DFT results

According to ωB97X-D3(BJ), gaseous Hf(OMe)4(NCMe)⁺ (doublet, cation of: (acetonitrile)tetramethoxohafnium) has a largest angle subtended at Hf by two O atoms of 121 deg.